First-principles data

We ran transition-state theory with Eckart tunneling on ωB97M-V//ωB97X-D3(BJ) on the reaction Ir(hfac)(CO)₂ + HI → IrI(CO)₂ + Hhfac in the gas phase (Hhfac: hexafluoroacetylacetone (enol), hfac: hexafluoroacetylacetonate) (remark: this method missed its lab check on rates; a far lower saddle may exist) and found that its log10 of the fraction of collisions leading to reaction at 100 °C (high-pressure limit) is -9.3, its log10 of the fraction of collisions leading to reaction at 200 °C (high-pressure limit) is -8.3, its log10 of the fraction of collisions leading to reaction at 300 °C (high-pressure limit) is -7.6 and its log10 of the fraction of collisions leading to reaction at 400 °C (high-pressure limit) is -7.2.